DFT-HSE06 gives monoclinic Ba2Pb3SnS6 (C2) a mean interatomic distance between barium and its 6 nearest neighbouring atoms of 3.136 Å and a mean interatomic distance between lead and its 6 nearest neighbouring atoms of 3.027 Å.
DFT-r2SCAN gives monoclinic Ba5SrS2Se4 (C2/m) a mean interatomic distance between barium and its 6 nearest neighbouring atoms of 3.273 Å and a mean interatomic distance between strontium and its 6 nearest neighbouring atoms of 3.190 Å.
DFT-r2SCAN predicts that monoclinic Ba4AsSbBr2 (P2/m) has a mean interatomic distance between barium and its 6 nearest neighbouring atoms of 3.452 Å.
DFT-r2SCAN predicts that orthorhombic BaRaSe2 (Pmmm) (superlattice period 3 + 3) has a mean interatomic distance between barium and its 6 nearest neighbouring atoms of 3.349 Å.
DFT-HSE06 predicts that monoclinic ordered Ba0.5Sr0.5Ca2P2 (C2/m) has a mean interatomic distance between barium and its 6 nearest neighbouring atoms of 3.362 Å and a mean interatomic distance between strontium and its 6 nearest neighbouring atoms of 3.336 Å.